Simulation summary

TiMoW2Fe8 (P3m1, No. 156) by EAM (force field) => average volume per atom 13.0 Å^3/atom